Relaxed structures from a DFT study of Cd on Ga's site at the Ga core of the 90° Shockley partial in GaSb (F-43m)

They can include metastable forms and reference structures, such as a clean host or a free molecule. Learned potentials proposed many of the starting structures, and made any amorphous part.

The defect in the dipole's cell (CdGa287Sb288, charge +1), relaxed in r2SCAN:
576
Lattice="21.2393 -21.3152 0.0118 23.7565 21.3152 -0.032 0 0 17.3492" pbc="T T T"
Sb 16.977 -14.64 0.005
Ga 19.486 -13.75 0.008
Sb 11.881 -11.107 0.017
Sb 19.445 -11.089 0.007
Ga 21.954 -10.206 0.005
Sb 29.426 -7.561 -0.003
Sb 21.982 -7.547 0.008
Ga 9.294 -6.667 0.013
Ga 24.49 -6.657 0.004
Ga 31.918 -6.698 0.019
Ga 16.976 -6.645 -0.001
Sb 9.21 -4.008 0.021
Sb 24.605 -3.997 0.004
Sb 31.964 -4.049 0.017
Ga 4.161 -3.111 0.008
Ga 19.644 -3.105 0
Ga 27.115 -3.098 -0.004
Sb 19.974 -0.456 -0.01
Sb 3.836 -0.446 0.04
Sb 8.312 3.136 0.003
Sb 22.846 3.1 0
Sb 38.355 3.061 0
Sb 15.528 3.249 0.018
Ga 25.372 4.005 -0.002
Ga 40.851 4.016 -0.017
Ga 18.005 4.062 0.02
Sb 33.097 6.596 0.021
Sb 18.075 6.696 0.014
Sb 25.495 6.661 -0.001
Ga 28.017 7.536 0.001
Ga 35.628 7.514 -0.01
Ga 13.148 7.586 -0.006
Ga 20.558 7.569 0.004
Sb 13.132 10.208 -0.005
Sb 20.58 10.216 0.004
Sb 28.057 10.198 -0.004
Ga 15.618 11.062 0.033
Ga 23.066 11.11 -0.007
Ga 30.574 11.074 0.009
Sb 30.546 13.741 -0.007
Sb 23.028 13.766 -0.013
Ga 18.059 14.58 -0.014
Ga 25.521 14.654 -0.017
Sb 25.419 17.313 -0.028
Ga 20.405 18.183 -0.022
Ga 8.634 0.473 0.135
Ga 33.073 3.904 0.067
Sb 15.586 13.695 0.072
Ga 34.465 -3.26 0.188
Ga 14.918 0.694 0.365
Sb 34.984 -0.682 0.693
Ga 12.686 0.669 1.496
Sb 37.624 -0.656 1.912
Sb 13.257 -3.913 2.049
Ga 13.184 -6.591 2.113
Sb 31.096 -0.499 2.123
Sb 23.713 -0.446 2.147
Ga 26.266 0.458 2.092
Ga 42.532 0.471 2.116
Sb 11.892 3.173 2.07
Ga 7.034 4.065 2.128
Ga 9.409 7.633 2.13
Sb 21.658 17.29 2.143
Ga 24.127 18.195 2.136
Sb 23.803 20.856 2.121
Sb 18.397 -18.195 2.168
Ga 20.886 -17.294 2.17
Sb 20.758 -14.642 2.169
Sb 28.195 -14.613 2.155
Ga 15.659 -13.799 2.174
Ga 23.25 -13.756 2.166
Sb 15.652 -11.111 2.167
Sb 23.203 -11.101 2.168
Sb 30.623 -11.065 2.161
Ga 33.128 -10.27 2.169
Ga 10.622 -10.181 2.191
Ga 18.175 -10.209 2.177
Ga 25.692 -10.204 2.169
Sb 25.714 -7.553 2.171
Sb 33.114 -7.648 2.171
Sb 10.637 -7.486 2.178
Sb 18.208 -7.535 2.184
Ga 20.737 -6.658 2.177
Ga 28.206 -6.67 2.163
Sb 5.454 -3.981 2.19
Sb 20.857 -3.994 2.183
Sb 28.297 -4.015 2.165
Ga 38.004 -3.269 2.166
Ga 30.792 -3.155 2.188
Ga 23.385 -3.096 2.169
Ga 7.959 -3.038 2.22
Ga 15.873 -3.048 2.151
Sb 16.413 -0.428 2.243
Ga 18.904 0.447 2.209
Ga 5.06 0.46 2.239
Sb 4.602 3.104 2.164
Sb 19.157 3.103 2.185
Sb 26.632 3.103 2.153
Ga 36.937 3.854 2.162
Ga 21.651 4.001 2.177
Ga 29.204 3.961 2.16
Ga 14.304 4.162 2.153
Sb 29.293 6.635 2.161
Sb 36.887 6.562 2.151
Sb 21.767 6.656 2.172
Sb 14.363 6.771 2.183
Ga 31.839 7.493 2.203
Ga 16.857 7.571 2.183
Ga 24.263 7.559 2.169
Sb 16.861 10.202 2.194
Sb 24.305 10.218 2.166
Sb 31.867 10.187 2.175
Ga 19.337 11.093 2.173
Ga 26.809 11.108 2.163
Sb 19.295 13.738 2.169
Sb 26.786 13.771 2.157
Ga 21.769 14.638 2.157
Ga 29.293 14.668 2.163
Ga 35.589 -6.807 2.28
Sb 34.288 3.005 2.29
Sb 35.559 -4.178 2.378
Sb 7.63 -0.371 2.406
Ga 33.544 0.442 2.61
Sb 12.734 -0.396 3.965
Ga 12.09 -2.989 4.243
Sb 41.236 -0.465 4.223
Ga 29.86 0.445 4.242
Ga 38.659 0.45 4.19
Ga 10.676 4.132 4.247
Sb 22.13 -18.203 4.341
Ga 24.602 -17.299 4.341
Sb 16.975 -14.655 4.335
Sb 24.481 -14.652 4.339
Ga 19.485 -13.761 4.336
Ga 26.957 -13.76 4.335
Sb 19.448 -11.1 4.339
Sb 26.906 -11.116 4.337
Ga 14.398 -10.18 4.334
Ga 21.956 -10.215 4.337
Ga 29.381 -10.231 4.333
Sb 21.986 -7.556 4.34
Sb 29.376 -7.604 4.338
Sb 14.419 -7.491 4.316
Ga 31.878 -6.842 4.339
Ga 24.488 -6.658 4.338
Ga 9.389 -6.511 4.349
Sb 31.877 -4.228 4.334
Sb 24.601 -4.002 4.335
Sb 9.418 -3.796 4.347
Ga 4.106 -3.125 4.34
Ga 27.106 -3.107 4.33
Sb 3.734 -0.467 4.328
Sb 27.368 -0.453 4.306
Ga 1.235 0.459 4.313
Sb 15.451 3.105 4.293
Sb 22.873 3.102 4.339
Sb 38.325 3.093 4.313
Sb 8.215 3.235 4.321
Ga 17.935 3.99 4.346
Ga 25.397 4.004 4.327
Ga 40.849 4.002 4.298
Sb 18.042 6.642 4.349
Sb 25.517 6.667 4.329
Sb 10.659 6.756 4.265
Ga 20.53 7.533 4.339
Ga 35.63 7.494 4.332
Ga 13.134 7.614 4.346
Ga 28.039 7.555 4.326
Sb 13.121 10.234 4.347
Sb 20.562 10.184 4.335
Sb 28.088 10.228 4.325
Ga 23.047 11.089 4.334
Ga 30.611 11.132 4.333
Sb 23.01 13.745 4.327
Sb 30.622 13.822 4.321
Ga 18.056 14.598 4.346
Ga 25.498 14.634 4.321
Sb 25.381 17.29 4.309
Ga 20.412 18.199 4.306
Sb 11.885 -11.123 4.35
Ga 16.961 -6.616 4.356
Sb 39.219 -4.07 4.358
Sb 17.052 -3.943 4.371
Ga 19.625 -3.09 4.356
Sb 19.996 -0.444 4.426
Ga 15.21 0.434 4.422
Ga 22.541 0.452 4.362
Sb 30.43 3.058 4.357
Sb 33.091 6.583 4.403
Ga 15.623 11.039 4.371
Sb 15.605 13.664 4.409
Ga 34.287 -3.285 4.543
Ga 33.055 3.889 4.465
Ga 8.804 0.666 4.64
Sb 33.796 -0.693 5.068
Ga 11.07 0.652 5.684
Sb 31.144 -0.668 6.263
Sb 37.672 -0.504 6.426
Ga 42.477 0.455 6.406
Sb 11.824 3.14 6.381
Ga 9.426 7.593 6.446
Sb 23.776 20.859 6.437
Sb 18.363 -18.206 6.507
Ga 20.859 -17.305 6.508
Sb 20.74 -14.65 6.512
Sb 28.191 -14.606 6.517
Ga 15.71 -13.755 6.508
Ga 23.234 -13.764 6.51
Sb 15.681 -11.087 6.496
Sb 23.188 -11.109 6.512
Sb 30.63 -11.089 6.492
Ga 10.625 -10.186 6.516
Ga 18.199 -10.201 6.508
Ga 25.678 -10.218 6.505
Ga 33.118 -10.242 6.525
Sb 25.694 -7.569 6.51
Sb 33.109 -7.618 6.533
Sb 10.638 -7.489 6.511
Sb 18.231 -7.538 6.508
Ga 20.754 -6.659 6.511
Ga 28.184 -6.702 6.509
Ga 13.173 -6.57 6.499
Sb 28.246 -4.061 6.509
Sb 5.425 -4.015 6.494
Sb 20.875 -4.001 6.512
Sb 13.223 -3.877 6.495
Ga 30.737 -3.268 6.482
Ga 37.964 -3.169 6.507
Ga 7.916 -3.059 6.483
Ga 23.401 -3.102 6.509
Sb 23.736 -0.453 6.53
Sb 7.325 -0.439 6.537
Ga 4.849 0.456 6.518
Ga 26.247 0.475 6.501
Sb 4.595 3.116 6.497
Sb 19.136 3.092 6.515
Sb 26.614 3.117 6.508
Ga 14.311 4.008 6.472
Ga 21.644 3.988 6.504
Ga 29.165 3.999 6.498
Ga 37.045 3.982 6.522
Ga 7.036 4.076 6.505
Sb 21.76 6.647 6.506
Sb 36.955 6.648 6.497
Sb 14.333 6.657 6.489
Sb 29.279 6.662 6.504
Ga 16.82 7.528 6.516
Ga 24.262 7.543 6.498
Ga 31.817 7.533 6.538
Sb 16.843 10.168 6.536
Sb 24.3 10.202 6.498
Sb 31.86 10.213 6.51
Ga 19.326 11.057 6.504
Ga 26.805 11.088 6.493
Sb 19.296 13.702 6.499
Sb 26.773 13.749 6.486
Ga 21.759 14.637 6.492
Ga 29.278 14.639 6.481
Sb 21.65 17.295 6.482
Ga 24.119 18.198 6.476
Ga 35.597 -6.798 6.582
Sb 35.568 -4.169 6.648
Ga 15.819 -3.018 6.565
Ga 18.708 0.45 6.594
Sb 34.523 3.058 6.633
Sb 16.121 -0.361 6.75
Ga 35.243 0.488 6.941
Sb 11.044 -0.434 8.164
Ga 30.129 0.449 8.546
Ga 38.905 0.433 8.55
Sb 14.448 -7.533 8.641
Ga 11.712 -3.026 8.559
Sb 27.542 -0.456 8.602
Sb 41.389 -0.469 8.62
Ga 8.591 0.457 8.648
Sb 8.278 3.122 8.638
Sb 30.471 3.088 8.637
Ga 10.692 4.112 8.553
Sb 10.65 6.733 8.61
Sb 25.397 17.3 8.644
Sb 22.123 -18.207 8.678
Ga 24.597 -17.303 8.672
Sb 16.977 -14.643 8.684
Sb 24.489 -14.649 8.678
Ga 19.485 -13.751 8.686
Ga 26.955 -13.718 8.673
Sb 11.884 -11.111 8.689
Sb 19.445 -11.089 8.686
Sb 26.922 -11.077 8.677
Ga 14.408 -10.21 8.666
Ga 21.953 -10.206 8.683
Ga 29.411 -10.202 8.661
Sb 29.425 -7.559 8.675
Sb 21.982 -7.547 8.688
Ga 9.303 -6.651 8.676
Ga 16.982 -6.651 8.682
Ga 24.489 -6.657 8.683
Ga 31.916 -6.696 8.693
Sb 39.207 -4.101 8.652
Sb 9.213 -3.986 8.659
Sb 17.099 -3.989 8.686
Sb 24.605 -3.996 8.684
Sb 31.964 -4.047 8.691
Ga 4.133 -3.125 8.67
Ga 19.649 -3.11 8.687
Ga 27.114 -3.095 8.676
Sb 3.721 -0.47 8.702
Sb 19.988 -0.461 8.713
Ga 1.193 0.448 8.677
Ga 22.507 0.454 8.68
Sb 22.849 3.099 8.682
Sb 38.354 3.059 8.676
Sb 15.53 3.238 8.68
Ga 33.074 3.903 8.742
Ga 25.375 4.005 8.677
Ga 40.85 4.014 8.661
Ga 18.007 4.059 8.68
Sb 33.098 6.595 8.694
Sb 18.068 6.69 8.684
Sb 25.497 6.661 8.675
Ga 28.019 7.537 8.676
Ga 35.629 7.51 8.663
Ga 13.137 7.566 8.65
Ga 20.552 7.564 8.675
Sb 13.126 10.191 8.66
Sb 20.573 10.209 8.678
Sb 28.06 10.2 8.669
Ga 15.611 11.051 8.703
Ga 23.059 11.102 8.666
Ga 30.578 11.079 8.68
Sb 15.583 13.686 8.743
Sb 30.552 13.748 8.658
Sb 23.017 13.757 8.661
Ga 18.055 14.574 8.659
Ga 25.508 14.642 8.654
Ga 20.403 18.181 8.654
Ga 34.466 -3.26 8.862
Ga 14.977 0.674 8.986
Sb 34.987 -0.681 9.367
Ga 12.662 0.695 9.892
Sb 37.625 -0.658 10.589
Sb 13.217 -3.887 10.687
Sb 11.914 3.169 10.67
Sb 18.394 -18.196 10.849
Ga 20.883 -17.294 10.85
Sb 20.756 -14.643 10.849
Sb 28.197 -14.62 10.826
Ga 23.247 -13.755 10.845
Sb 15.652 -11.113 10.847
Sb 23.203 -11.101 10.847
Sb 30.629 -11.091 10.825
Ga 33.128 -10.278 10.836
Ga 25.692 -10.205 10.849
Sb 33.113 -7.654 10.841
Sb 25.715 -7.554 10.849
Sb 10.635 -7.491 10.84
Ga 28.207 -6.671 10.841
Ga 13.173 -6.574 10.767
Sb 28.3 -4.016 10.841
Ga 38.004 -3.272 10.841
Ga 15.836 -3.049 10.827
Sb 31.1 -0.499 10.797
Sb 23.719 -0.448 10.839
Ga 26.27 0.459 10.775
Ga 42.518 0.469 10.81
Sb 4.605 3.106 10.832
Sb 26.632 3.103 10.832
Ga 36.936 3.854 10.838
Ga 29.204 3.961 10.836
Ga 7.046 4.056 10.775
Ga 14.319 4.168 10.814
Sb 29.293 6.634 10.836
Sb 36.886 6.561 10.827
Sb 21.758 6.651 10.845
Sb 14.358 6.773 10.845
Ga 9.423 7.599 10.777
Ga 24.256 7.552 10.842
Sb 24.298 10.21 10.838
Sb 31.866 10.185 10.847
Ga 19.334 11.09 10.847
Ga 26.802 11.096 10.835
Sb 19.292 13.735 10.843
Sb 26.773 13.757 10.827
Ga 21.765 14.634 10.833
Ga 29.28 14.641 10.829
Sb 21.654 17.287 10.821
Ga 24.122 18.19 10.815
Sb 23.784 20.85 10.825
Ga 15.658 -13.801 10.853
Ga 10.621 -10.186 10.859
Ga 18.175 -10.211 10.857
Sb 18.209 -7.538 10.868
Ga 20.737 -6.66 10.858
Sb 5.425 -4.012 10.851
Sb 20.857 -3.997 10.87
Ga 30.794 -3.156 10.864
Ga 7.942 -3.135 10.873
Ga 23.385 -3.097 10.85
Sb 7.524 -0.472 10.861
Ga 4.96 0.454 10.855
Ga 18.843 0.451 10.905
Sb 19.136 3.102 10.86
Ga 21.637 3.995 10.853
Ga 31.839 7.491 10.877
Ga 16.855 7.57 10.855
Sb 16.858 10.2 10.866
Ga 35.588 -6.811 10.952
Sb 16.328 -0.423 10.964
Sb 34.289 3.005 10.965
Sb 35.559 -4.182 11.051
Ga 33.547 0.442 11.284
Sb 12.384 -0.366 12.405
Ga 12.04 -2.976 12.884
Sb 41.229 -0.467 12.912
Ga 29.867 0.445 12.918
Ga 38.654 0.45 12.871
Ga 10.792 4.099 12.902
Sb 10.663 6.733 12.928
Sb 22.139 -18.205 13.017
Ga 24.613 -17.301 13.015
Sb 16.973 -14.655 13.014
Sb 24.488 -14.655 13.015
Ga 19.484 -13.763 13.015
Ga 26.966 -13.769 13.011
Sb 11.882 -11.12 13.024
Sb 19.448 -11.103 13.017
Sb 26.912 -11.124 13.012
Ga 14.391 -10.167 13.005
Ga 21.956 -10.217 13.015
Ga 29.391 -10.247 12.999
Sb 21.987 -7.559 13.017
Sb 29.381 -7.617 13.008
Sb 14.405 -7.472 12.981
Ga 31.881 -6.847 13.011
Ga 24.489 -6.66 13.014
Ga 9.375 -6.554 13.015
Ga 16.95 -6.608 13.032
Sb 31.879 -4.232 13.007
Sb 39.218 -4.071 13.034
Sb 24.605 -4.004 13.011
Sb 17.027 -3.935 13.048
Sb 9.405 -3.849 13.001
Ga 4.118 -3.14 13.017
Ga 19.604 -3.086 13.031
Ga 27.109 -3.108 13.006
Sb 3.769 -0.477 13.016
Sb 27.378 -0.455 12.982
Ga 1.255 0.459 13
Ga 22.516 0.452 13.041
Sb 15.405 3.108 12.976
Sb 22.86 3.1 13.015
Sb 30.433 3.059 13.033
Sb 38.323 3.093 12.99
Sb 8.282 3.276 12.988
Ga 17.905 3.979 13.02
Ga 25.388 4.001 13.003
Ga 40.847 4.002 12.977
Sb 18.031 6.638 13.023
Sb 25.509 6.664 13.004
Ga 20.521 7.528 13.011
Ga 28.033 7.548 13
Ga 35.629 7.497 13.006
Ga 13.137 7.612 13.014
Sb 13.119 10.233 13.017
Sb 20.56 10.182 13.009
Sb 28.081 10.22 12.999
Ga 15.623 11.038 13.043
Ga 23.045 11.087 13.007
Ga 30.604 11.117 13.007
Sb 23.01 13.744 13.002
Sb 30.608 13.804 12.992
Ga 18.055 14.598 13.021
Ga 25.5 14.631 12.995
Sb 25.386 17.288 12.986
Ga 20.411 18.198 12.984
Sb 19.956 -0.438 13.11
Ga 14.94 0.44 13.058
Ga 8.328 0.674 13.06
Ga 33.056 3.891 13.14
Sb 33.091 6.585 13.078
Sb 15.604 13.664 13.082
Ga 34.288 -3.288 13.217
Sb 33.798 -0.695 13.741
Cd 11.625 0.639 14.83
Sb 31.147 -0.671 14.937
Sb 37.665 -0.506 15.103
Ga 42.493 0.457 15.085
Sb 11.893 3.34 15.14
Ga 9.444 7.58 15.124
Sb 23.803 20.864 15.125
Sb 18.368 -18.205 15.181
Ga 20.866 -17.307 15.183
Sb 20.744 -14.652 15.187
Sb 28.209 -14.618 15.19
Ga 23.239 -13.768 15.186
Ga 15.706 -13.748 15.181
Sb 15.675 -11.078 15.167
Sb 23.192 -11.113 15.186
Sb 30.637 -11.099 15.163
Ga 10.621 -10.188 15.192
Ga 18.195 -10.198 15.182
Ga 25.681 -10.222 15.177
Ga 33.123 -10.245 15.201
Sb 25.697 -7.573 15.183
Sb 33.11 -7.62 15.208
Sb 10.629 -7.493 15.189
Sb 18.226 -7.536 15.179
Ga 20.75 -6.659 15.183
Ga 28.188 -6.708 15.179
Ga 13.156 -6.55 15.163
Sb 28.25 -4.066 15.181
Sb 5.441 -4.013 15.176
Sb 20.87 -4.001 15.179
Sb 13.182 -3.851 15.159
Ga 30.74 -3.271 15.155
Ga 37.963 -3.169 15.182
Ga 7.962 -3.127 15.156
Ga 23.398 -3.103 15.18
Ga 15.777 -2.996 15.234
Sb 23.738 -0.455 15.192
Ga 4.961 0.46 15.17
Ga 26.248 0.475 15.17
Sb 4.622 3.111 15.167
Sb 19.111 3.093 15.191
Sb 26.612 3.116 15.18
Ga 21.627 3.986 15.178
Ga 29.164 3.998 15.171
Ga 37.043 3.985 15.197
Ga 7.066 4.058 15.213
Ga 14.372 4.118 15.168
Sb 21.753 6.647 15.18
Sb 14.371 6.739 15.173
Sb 29.277 6.66 15.179
Sb 36.953 6.651 15.173
Ga 24.257 7.543 15.173
Ga 31.815 7.531 15.213
Ga 16.855 7.574 15.194
Sb 16.862 10.203 15.213
Sb 24.3 10.204 15.173
Sb 31.857 10.211 15.186
Ga 19.343 11.078 15.179
Ga 26.806 11.089 15.169
Sb 19.307 13.718 15.175
Sb 26.778 13.753 15.162
Ga 21.77 14.648 15.168
Ga 29.286 14.636 15.159
Sb 21.661 17.303 15.158
Ga 24.133 18.203 15.154
Ga 35.597 -6.8 15.257
Sb 35.567 -4.17 15.323
Sb 7.51 -0.464 15.267
Ga 18.61 0.459 15.252
Sb 34.522 3.059 15.308
Sb 15.975 -0.329 15.394
Ga 35.238 0.488 15.617
Sb 11.063 -0.538 17.223
Ga 30.13 0.448 17.219
Ga 38.904 0.435 17.221
Sb 22.135 -18.208 17.347
Sb 24.498 -14.655 17.349
Ga 26.964 -13.722 17.348
Sb 26.925 -11.08 17.346
Ga 14.403 -10.198 17.338
Ga 29.414 -10.205 17.331
Sb 14.438 -7.519 17.309
Sb 39.21 -4.097 17.327
Sb 17.092 -3.981 17.338
Ga 11.725 -3.112 17.309
Sb 27.542 -0.458 17.271
Sb 41.387 -0.468 17.289
Ga 1.271 0.453 17.341
Ga 22.498 0.455 17.328
Sb 30.47 3.088 17.311
Ga 10.709 4.177 17.311
Sb 10.65 6.783 17.324
Ga 24.61 -17.311 17.351
